Computed values

TiNb in Cmmm, (100) surface, 8.2 Å film; revPBE+SOC; density of states within about 0.2 eV of the Fermi energy 1.339 states/eV per atom
orthorhombic IrSi; DFT (PBE); density of states within about 0.2 eV of the Fermi energy 0.371 states/eV per atom
WMoN(100) surface in No. 119, 6.3 Å thin film; rSCAN; density of states within about 0.2 eV of the Fermi energy 0.562 states/eV per atom
PdNi2(101) surface in No. 139, 10.3 Å thin film; DFT-LDA; density of states within about 0.2 eV of the Fermi energy 1.916 states/eV per atom; spin polarization around the Fermi energy -78.98 %; largest on-site spin moment 0.834 Bohr magnetons
TiTaRu4Al2(11-20) surface in No. 166, 6.4 Å thin film; r2SCAN meta-GGA; density of states within about 0.2 eV of the Fermi energy 0.584 states/eV per atom
Re2Ni4GaAl(100) surface in No. 12, 7.1 Å thin film; r2SCAN meta-GGA; density of states within about 0.2 eV of the Fermi energy 1.228 states/eV per atom
Ge4SiC3(11-20) surface in No. 156, 5.0 Å thin film; DFT (PBE); density of states within about 0.2 eV of the Fermi energy 0.271 states/eV per atom
WP2 in C2/m, (110) surface, 8.7 Å film; DFT (PBEsol); density of states within about 0.2 eV of the Fermi energy 0.481 states/eV per atom
NbW2Si6(100) surface in No. 12, 16.0 Å thin film; DFT (PBE); density of states within about 0.2 eV of the Fermi energy 0.441 states/eV per atom
AgCuNiSn, (110)-oriented film, ~9 Å thick, outermost Sn replaced by Au; DFT (PBE); density of states within about 0.2 eV of the Fermi energy 0.482 states/eV per atom
TiVS4 in P2/m, sheet, 2 layers; PBE+D3(BJ); density of states within about 0.2 eV of the Fermi energy 0.559 states/eV per atom; spin polarization around the Fermi energy 29.31 %; largest on-site spin moment 0.462 Bohr magnetons
WTiO4(100) surface in No. 119, 7.9 Å thin film; DFT (PBE); density of states within about 0.2 eV of the Fermi energy 0.145 states/eV per atom